First-principles data

Ba2ZnO2Br2 [C2/m] | HISS+SOC | bulk modulus K: 38 GPa